With hybrid DFT (HSE06), we obtain for a Ge dangling bond (backed by three Ge) with added H near the interface of SiO2 on Ge(001) (1.0 Å into the Ge from interface 2) (remark: one site in one model; a lower structure may be missing; not checked against measurements) an energy gained on binding H from an interstitial site 7.0 Å deep in the Ge (positive if bound), with EF at the Ge valence-band maximum of 1.99 eV, an energy released on capture of an interstitial H atom from 7.0 Å inside the Ge with the Fermi level midway between the VBM and CBM of Ge of 1.99 eV and a BE vs. interstitial H at depth 7.0 Å in Ge (EF at Ge CB edge, positive = bound) of 1.37 eV.